{"compound": "ZnCdMg2S4", "space_group": "R3m", "method": "DFT-HSE06", "calculated widest gap near the Fermi level [eV]": 3.059, "calculated gap between filled and empty levels [eV]": 3.059}
{"compound": "anti-NiAs-type niobium mononitride", "system": "neutral Nb-site vacancy (VNb), periodic cell with 36 atoms", "method": "DFT-PBE", "mean outward shift of the defect site's first shell of neighbours [Å]": 0.092, "largest shift of a host atom [Å]": 0.111}